{"compound": "NiAl3", "space_group": "Pnma", "system": "cementite-type structure, axes c < a < b, in shear on (010) along [100], other stresses relaxed", "method": "RPBE", "remark": "not checked against measurements", "γ_eng at τ_peak [%]": 20.1}